Calculated properties

Formula & Symmetry & Method & Result \\
\hline
rhombohedral AcTl$_2$CsCl$_6$ & #146 & r2SCAN+rVV10 & m$_e$* (∥ ab) 1.5 m0; effective mass of electrons along the crystallographic c axis 0.95 m0 \\
monoclinic Ir$_2$SnS$_5$ & #10 & r2SCAN+rVV10 & electron effective mass m$_e$* along the a direction 0.71 m0; effective mass of electrons along the crystallographic b axis 1.4 m0 \\
trigonal MgCu$_2$Rb$_3$Cl$_9$ & #164 & DFT-r2SCAN & m$_e$* (∥ ab) 0.96 m0; effective mass of electrons along the crystallographic c axis 1.4 m0 \\
CaAlNbO5 & C2/c & DFT-r2SCAN & m$_e$* (9° from [001]) 0.61 m0; effective mass of conduction electrons along a direction inclined 9° to the reciprocal lattice vector a* 3.2 m0; effective mass of electrons along the crystallographic b axis 5.3 m0 \\
monoclinic C$_{26}$H$_{20}$CoN$_{10}$S$_2$ & #12 & r2SCAN+rVV10 & electron effective mass m$_e$* along the a direction 7.2 m0 \\
barium fluorapatite (Ba$_5$(PO$_4$)$_3$F) & - & DFT-r2SCAN & m$_e$* (∥ ab) 0.55 m0; effective mass of electrons along the crystallographic c axis 0.50 m0 \\
trigonal Cd$_2$MgO$_3$ & #164 & DFT-r2SCAN & m$_e$* (∥ ab) 0.22 m0; effective mass of electrons along the crystallographic c axis 0.21 m0 \\
Na3FeO4 & P2/c & r2SCAN+U & effective mass of electrons along the crystallographic c axis 4.7 m0; effective mass of electrons along the crystallographic b axis 6.5 m0; conduction-band effective mass along the bc-plane normal 27 m0 \\
triclinic C$_{21}$H$_{24}$O$_8$S$_2$ & #1 & r2SCAN+rVV10 & electron effective mass m$_e$* along the a direction 1.7 m0; electron effective mass at 7° from the normal to the ac plane 32 m0 \\
rhombohedral FrFeC$_2$O$_6$ & #148 & r2SCAN+U & m$_e$* (∥ ab) 4.9 m0 \\
Rb4NaCu3F12 & I4/mmm & DFT-r2SCAN & m$_e$* (∥ ab) 0.54 m0 \\
Rb3LaPm2S6 & C2/m & r2SCAN+rVV10 & effective mass of electrons along the crystallographic b axis 0.55 m0; m$_e$* at 3° from a 0.56 m0; m$_e$* at 3° from the ab-plane normal 0.70 m0 \\
monoclinic BiPS$_4$ (bismuth tetrathiophosphate) & #14 & r2SCAN+rVV10 & m$_e$* (9° from [001]) 0.48 m0; effective mass of electrons along the crystallographic b axis 0.72 m0; effective mass of conduction electrons along a direction inclined 9° to the reciprocal lattice vector a* 4.7 m0 \\
Cs3RuO3 & Cmcm & r2SCAN+rVV10 & electron effective mass m$_e$* along the a direction 6.7 m0; effective mass of electrons along the crystallographic c axis 15 m0; effective mass of electrons along the crystallographic b axis 20 m0 \\
MnO$_6$PaPt & C2/c, No. 15 & DFT-r2SCAN & effective electron mass at 12° to the [10$\bar{1}$] direction 0.84 m0; effective electron mass at 18° to the [101] direction 2.4 m0; effective mass of electrons along the crystallographic b axis 4.0 m0 \\
monoclinic TbO(OH) (terbium oxide hydroxide) & #11 & DFT-r2SCAN & effective mass of electrons along the crystallographic b axis 0.40 m0; effective mass of conduction electrons along a direction inclined 2° to the reciprocal lattice vector a* 0.49 m0; m$_e$* (2° from [001]) 0.56 m0 \\
BaLaCuO3 & Cmcm & DFT-r2SCAN & electron effective mass m$_e$* along the a direction 0.76 m0; effective mass of electrons along the crystallographic c axis 2.0 m0 \\
orthorhombic AlYSr$_2$Te$_5$ & #36 & r2SCAN+rVV10 & electron effective mass m$_e$* along the a direction 0.22 m0; effective mass of electrons along the crystallographic c axis 0.64 m0; effective mass of electrons along the crystallographic b axis 1.9 m0 \\
tetragonal AgAlTe$_2$ (silver aluminum ditelluride) & #122 & r2SCAN+rVV10 & m$_e$* (∥ ab) 0.15 m0; effective mass of electrons along the crystallographic c axis 0.14 m0 \\
LuTeI & P3m1 & r2SCAN+rVV10 & m$_e$* (∥ ab) 0.42 m0; effective mass of electrons along the crystallographic c axis 5.7 m0 \\
triclinic C$_{16}$H$_{15}$ClN$_2$OS & #2 & r2SCAN+rVV10 & electron effective mass at 9° from the normal to the ac plane 3.0 m0; m$_e$* at 7° from a 15 m0 \\
monoclinic Mo$_4$CuGd$_2$KO$_{16}$ & #15 & DFT-r2SCAN & effective mass of conduction electrons along a direction inclined 6° to the reciprocal lattice vector a* 3.5 m0; m$_e$* (6° from [001]) 5.4 m0; effective mass of electrons along the crystallographic b axis 5.6 m0 \\
monoclinic IrAuS$_2$ & #13 & DFT-r2SCAN & effective electron mass at 8° to the [10$\bar{1}$] direction 0.20 m0; effective electron mass at 3° to the [101] direction 0.37 m0; effective mass of electrons along the crystallographic b axis 0.56 m0 \\
triclinic Ca$_2$Sb$_2$O$_8$ & #2 & DFT-r2SCAN & m$_e$* at 16° from a 0.54 m0; electron effective mass at 15° from the b axis 0.74 m0; m$_e$* at 14° from the ab-plane normal 8.3 m0 \\
La2NiIrO6 & P-1 & r2SCAN+U & effective electron mass at 2° to the [1$\bar{1}$1] direction 4.8 m0; effective electron mass at 19° to the [11$\bar{1}$] direction 7.8 m0; effective electron mass at 22° to the [1$\bar{1}$$\bar{1}$] direction 36 m0 \\
PbGa2Se2S2 & Cccm & r2SCAN+rVV10 & effective mass of electrons along the crystallographic c axis 0.31 m0; electron effective mass m$_e$* along the a direction 0.38 m0; effective mass of electrons along the crystallographic b axis 0.72 m0 \\
orthorhombic Cu$_2$BaTe$_2$ & #70 & r2SCAN+rVV10 & electron effective mass m$_e$* along the a direction 0.42 m0; effective mass of electrons along the crystallographic c axis 0.45 m0; effective mass of electrons along the crystallographic b axis 0.84 m0 \\
monoclinic AlCa$_3$N$_3$ & #14 & DFT-r2SCAN & m$_e$* (13° from [001]) 0.40 m0; effective mass of electrons along the crystallographic b axis 0.43 m0; effective mass of conduction electrons along a direction inclined 13° to the reciprocal lattice vector a* 0.53 m0 \\
monoclinic FeMnNa$_2$O$_4$ & #10 & r2SCAN+U & electron effective mass m$_e$* along the a direction 0.75 m0; effective mass of electrons along the crystallographic b axis 1.1 m0; out-of-plane (⊥ ab) electron effective mass m* 49 m0 \\
orthorhombic Ga$_4$SrBaO$_8$ & #44 & DFT-r2SCAN & effective mass of electrons along the crystallographic c axis 0.35 m0; effective mass of electrons along the crystallographic b axis 0.37 m0; electron effective mass m$_e$* along the a direction 0.42 m0 \\
trigonal Y$_2$Rb$_2$Te$_3$S & #156 & r2SCAN+rVV10 & m$_e$* (∥ ab) 0.47 m0; effective mass of electrons along the crystallographic c axis 0.80 m0 \\
Sb2TeS5 & Cmcm & r2SCAN+rVV10 & electron effective mass m$_e$* along the a direction 0.050 m0; effective mass of electrons along the crystallographic c axis 0.72 m0; effective mass of electrons along the crystallographic b axis 8.8 m0 \\